Q: What does DFT (LDA) give for Na2MnSnI6 (space group R3)?
A: The maximum site-projected spin moment is 4.180 Bohr magnetons.